Calculated properties

r²SCAN+SOC gives AlCuPt<sub>2</sub> (I4/mmm) a computed band gap of 0.00 eV.
HSE03 gives a (100)-oriented surface of FMnRaSb (P4/nmm) (film 9.0 angstroms in thickness) (remark: not the ground state) a net magnetic moment of 0.97 μB per atom.
vdW-DF gives Mo substituting for V in Sr3V2O8 (R-3m) (1 in 4) a net spin moment of the cell of 1 μB and a largest spin moment on one atom of 0.589 μB.
PBEsol+DMFT predicts that V3P (Pm-3n) has a largest lasting moment of a d shell in the paramagnet of 0.149 μB and a largest instantaneous moment of a d shell of 1.845 μB.
vdW-DF2 gives Ga<sub>6</sub>S<sub>2</sub>Te<sub>3</sub> (C2/m) a density of states within about 0.4 eV of the Fermi level of 0.346 states/eV per atom.
BEEF-vdW predicts that CaPbMoO5 (Imm2) has an onset of strong absorption (10 per μm) of 2.693 eV, a reflectance at 589 nm of 17.57 %, a refractive index at 589 nm of 2.444, an extinction coefficient at 589 nm of 0.000, a refractive index at 193 nm of 2.457 and an extinction coefficient at 193 nm of 1.222.
PBEsol gives a (10-10)-oriented surface of Ir<sub>2</sub>Ti<sub>3</sub>Zn<sub>3</sub> (P-62m) (film 6.0 angstroms in thickness) a density of states within about 0.2 eV of the Fermi level of 0.843 states/eV per atom.
OFR2 predicts that Nb<sub>14</sub>SbTa (P4/mmm) has a density of states within about 0.4 eV of the Fermi level of 1.175 states/eV per atom.
HSE12s predicts that Pd substituting for Ru in Ru2Co (P-3m1) (1 in 18) has a density of states within about 0.4 eV of the Fermi level of 0.521 states/eV per atom, a spin polarisation near the Fermi level of -2.79 % and a largest spin moment on one atom of 2.626 μB.
vdW-DF2 predicts that LaRhSi<sub>2</sub> (C2/c) has a density of states within about 0.4 eV of the Fermi level of 0.552 states/eV per atom.
r²SCAN gives Y incorporated on the Ti sublattice in CTi<sub>2</sub> (Fd-3m) (dopant: Y, 3.12%) a density of states within about 0.4 eV of the Fermi level of 0.517 states/eV per atom.
HSE12s gives the (0001) surface of Ag2ZrCl6 (R-3) (5.8 Å film) an electron affinity of 4.24 eV.
r²SCAN+D3(BJ) gives a neutral Ti monovacancy in TeTi (P4/nmm) (32 atoms/cell) a density of states within about 0.4 eV of the Fermi level of 0.534 states/eV per atom.
optB88-vdW predicts that Pd incorporated on the Ge sublattice in A15 GeMo<sub>3</sub> (1/8 substitution) (remark: doubtful: it includes the strain energy of another functional's geometry) has a substitution energy of 0.28 eV.
HSE06 gives Zn incorporated on the Al sublattice (next to 4 As) in Al<sub>2</sub>As<sub>4</sub>In<sub>3</sub>Sb (C2) (1/6 substitution) a computed widest gap near the Fermi level of 0.751 eV and a computed gap between filled and empty levels of 0.000 eV.
BEEF-vdW predicts that SnAs2Te4 (C2/m) has a volume of 31.0 Å³ per atom.
r²SCAN gives a (010)-oriented surface of BaCu<sub>2</sub>P<sub>4</sub> (Fddd) (film 10.0 angstroms in thickness) a mean distance to the nearest neighbour of 2.362 Å, a distance between the film's outermost nuclei of 8.966 Å and a shortest distance between two atoms of 2.188 Å.
HSE06 predicts that the (100) surface of Ta3Ge2 (P4/mbm) (13.6 Å film) has a work function of 4.37 eV.
r²SCAN predicts that a (11-20)-oriented surface of Ag<sub>4</sub>BaMg<sub>2</sub>Zn (R-3m) (film 9.2 angstroms in thickness) has a surface energy of 0.70 J/m².
r²SCAN gives Al<sub>2</sub>Au<sub>6</sub>Ni<sub>7</sub>Pd (C2) a density of 13.28 g/cm³, a mean distance to the nearest neighbour of 2.583 Å, a lattice constant a of 5.578 Å, a lattice constant b of 14.12 Å, a lattice constant c of 5.568 Å and a β of the conventional cell of 90.69 °.
LDA gives a (110)-oriented surface of AuBaScTe<sub>3</sub> (Cmcm) (film 8.3 angstroms in thickness) a computed smallest direct gap of 1.124 eV.
r²SCAN+SOC predicts that Co substituting for Ni (site 1 of 4) in Ni2InSn (Pmm2) (1 in 12) has a density of states within about 0.4 eV of the Fermi level of 0.492 states/eV per atom.
rMS-RPBEl predicts that AuGe<sub>3</sub>Sr<sub>2</sub> (Fmmm) has a density of states within about 0.4 eV of the Fermi level of 0.252 states/eV per atom.
HSE06 gives InPd<sub>2</sub>Sb (P-6m2) a density of states within about 0.4 eV of the Fermi level of 0.404 states/eV per atom.